BiSbSTe2 (No. 160), -1% (0001) biaxial strain
functional: PBE+D3(BJ)
lattice constant a: 4.155 Å
lattice constant c: 29.24 Å
density: 7.044 g/cm³
mean distance to the nearest neighbour: 2.918 Å
shortest distance from Bi to its first shell of neighbours: 3.019 Å
longest distance from Bi to its first shell of neighbours: 3.272 Å

GaCaN (No. 129), -0.8% (001) biaxial strain
functional: LDA
density of states within about 0.2 eV of the Fermi level: 0.142 states/eV per atom
energy relative to the unstrained cell: 1.216 meV/atom
mean in-plane stress, positive in tension: -1.624 GPa